{"compound": "hydroxylated m-ZrO2(-111) with 4.5 × 10¹⁴ bridging OH/cm²", "system": "reaction C4H9S* + H2O → BuSH + OH* at a full inhibitor layer of butanethiol (bound by BuSH + OH* → C4H9S* + H2O; 3.0 per nm²), in-plane cell area 1.33 nm²", "method": "r2SCAN+rVV10", "zero-point energy correction to the transition-state energy relative to the separated reactants [eV]": -0.02}
{"compound": "LuTl3", "space_group": "Pm-3m, #221", "system": "r2SCAN lattice parameters and atomic positions", "method": "DFT-HSE06", "ρ₀λ figure of merit in the constant-mean-free-path approximation [×10⁻¹⁶ Ω m²]": 10.6}
{"compound": "pristine Ru(0001)", "system": "reaction Ru(tmm)(CO)3 → C7H5O3Ru* + H* (by C-H scission; Ru(tmm)(CO)3 = tricarbonyl(trimethylenemethane)ruthenium) at a full inhibitor layer of 1,2,4-triazole (bound by triazole → C2H3N3*; 3.8 per nm²), less one molecule per cell,, supercell area 1.57 nm², p_gas = 10 Pa", "method": "transition-state theory on optB88-vdW//r2SCAN+rVV10", "remark": "not checked against measurements; from a constrained structure, not a true saddle; the inhibitors move aside, over an unknown barrier; the top may be a constrained point on the way into the layer; with estimated vibrations", "log10 of the rate constant from the adsorbed state in s⁻¹ at 250 °C": 11.0, "log10 of the backward rate constant (s⁻¹) at 250 °C": 5.5, "log10 of the reactive sticking coefficient at 250 °C": 0.0}
{"compound": "Ca-doped antipolar orthorhombic Pbca HfO2 with 3.12% Ca on the cation sites and 1.56% charge-compensating O vacancies on the O sites", "system": "+2% biaxial strain relative to the polar phase's (111) plane, lowest-energy orientation for this phase, one Hf31CaO63 SQS cell", "method": "DFT (LDA)", "remark": "not checked against measurements", "energy referenced to the polar Pca21 film [meV per formula unit]": -6.2}